stack of two identically oriented MoSe2 monolayers with an interlayer registry halfway between AbA BcB and AbA CaC, compressed along the stacking direction at 1 GPa, stacking written bottom first, anions in caps by optB86b-vdW (remark: not checked against measurements; sensitive to the choice of valence shells) -> stacking energy (enthalpy) relative to AbA BcB 23.64 meV per unit cell, vertical separation between the closest atomic planes of neighboring layers 3.162 angstrom
a parallel bilayer of WSe2 in AbA AbA stacking, under a vertical pressure of 1 GPa, sites lettered from the bottom, anions in capitals by optB86b-vdW (remark: not checked against measurements; sensitive to the choice of valence shells) -> stacking energy (enthalpy) relative to AbA BcB 105.88 meV per unit cell, vertical separation between the closest atomic planes of neighboring layers 3.656 angstrom
stack of two identically oriented MoS2 monolayers with an interlayer registry halfway between AbA BcB and AbA CaC, compressed along the stacking direction at 4 GPa, stacking written bottom first, anions in caps by HSE06-D3(BJ) on r2SCAN+rVV10 geometries (remark: not checked against measurements; sensitive to the layer spacing, which this method didn't relax) -> stacking energy (enthalpy) relative to AbA BcB 48.77 meV per unit cell
parallel bilayer of H-MoTe2 with its upper layer shifted 5/12 of the cell's long diagonal from AbA AbA stacking, under a vertical pressure of 1 GPa, sites lettered from the bottom, anions in capitals, AbA BcB is at 1/3 by r2SCAN+rVV10 (remark: not checked against measurements) -> stacking energy (enthalpy) relative to AbA BcB 15.38 meV per unit cell, vertical separation between the closest atomic planes of neighboring layers 3.485 angstrom, electrostatic potential step Δφ across the slab (vacuum above minus below) -43.9 mV